Simulation summary

the reaction CH3C(CH2)CH2* → tmm* + H* on Ru(0001), tmm: trimethylenemethane
functional: rev-vdW-DF2
remark: not checked against measurements
ΔrE for separately adsorbed species: -0.48 eV